## freestanding Hf₀.₅Zr₀.₅O₂ membrane with (1̄11) faces and 3 cation layers, derived from the monoclinic P21/c polymorph, lateral cell dimensions optimized, areas counted as cut, Hf and Zr on alternating atomic planes, nothing adsorbed
r²SCAN+rVV10 results
remark: the same calculation in HSE06 missed its lab check; the k-mesh can miss a band edge
ionisation potential from the bulk valence band maximum averaged over the two faces: 7.21 eV

## freestanding HfO₂ membrane with (111) faces and 5 cation layers, derived from the monoclinic P21/c polymorph, surface loading of 1 NH₃ for every 49 Å² of each face
one-shot HSE06 on r²SCAN+rVV10 orbitals and geometries results
remark: not checked against measurements; sensitive to the arrangement of H; the k-mesh can miss a band edge
mean ionization potential (IP) of the top and bottom surfaces: 6.80 eV
Eea averaged over the two sides: 0.94 eV
calculated energy band gap (counting any surface states): 5.86 eV

## slab model of the orthorhombic Pbcn ZrO₂ (100) surface (free-standing, 6 cation layers), indices based on a 5.0 × 5.6 × 5.2 Å unit cell, +1.5% in-plane biaxial strain, no adsorbates
HSE06 on r²SCAN+rVV10 geometries results
remark: not checked against measurements; the Pbcn crystal isn't quite a minimum; the k-mesh can miss a band edge
mean ionization potential (IP) of the top and bottom surfaces: 8.32 eV
Eea averaged over the two sides: 2.66 eV
calculated energy band gap (counting any surface states): 5.66 eV